non-crystalline Ga$_2$O$_3$, Ga atom (bonded to 5 O; 3.07 Å from the defect) at an O vacancy with one H 3.0 Å away (charge -1; as H on metal; the missing O was bonded to 3 Ga; the metals nearest to the vacant site are Ga at 1.0 Å, Ga at 1.8 Å, Ga at 2.5 Å, Ga at 3.0 Å and Ga at 3.2 Å) by LAK on r2SCAN geometries (remark: such values missed their lab check; a learned potential made the glass; metals trap two of the electrons; includes a lasting rearrangement of the glass) -> C_Q (e²qQ/h) of ⁷¹Ga -11.8 MHz
amorphous Ga-Zn oxide (Ga:Zn = 5:1), Ga atom (bonded to 4 O; 3.16 Å from the defect) at interstitial H (charge -1; as a hydroxyl; nearest metals Ga at 2.4 Å, Ga at 2.5 Å, Ga at 2.9 Å, Ga at 3.0 Å and Ga at 3.2 Å) by DFT (r2SCAN) (remark: such values missed their lab check; a learned potential made the glass; metals trap two of the electrons; includes a lasting rearrangement of the glass) -> C_Q (e²qQ/h) of ⁷¹Ga 8.9 MHz, quadrupole asymmetry parameter η 0.59